Calculated properties

Ti2NiAl3 [R-3m], on the lattice of Hf2NiAl3 by HSE06 -> elastic modulus C$_{13}$ 37.86 GPa, elastic modulus C$_{33}$ 181.1 GPa, elastic modulus C$_{44}$ 69.07 GPa, largest atomic spin magnetic moment 1.153 μB, ν$_H$ 0.179, aggregate compressional wave velocity V$_P$ 6.779 km s⁻¹